Simulation summary

Crystal; Space group; Method; Density [g/cm³]; Mean distance to the nearest neighbour [Å]; Lattice constant a [Å]; Mean distance from the Sr site to its 6 nearest neighbours [Å]
Sr₆HfO₈; Fm-3m, cubic; HSE; 5.328; 2.341; 10.12; 2.552